Calculated properties

holmium orthochromite (space group No. 62) by r2SCAN+U (remark: 4f levels left out; 4f moments left out) -> gap slope with pressure 3.0 meV/GPa, calculated gap slope with log volume -0.65 eV, log moment slope with log volume 0.25, hydrostatic bulk modulus 212 GPa
ordered Sr0.25Ca0.75HfO3 (space group No. 6) by r²SCAN -> gap slope with pressure 10.4 meV/GPa, calculated gap slope with log volume -1.76 eV, calculated least direct gap slope with log volume -1.76 eV, hydrostatic bulk modulus 168 GPa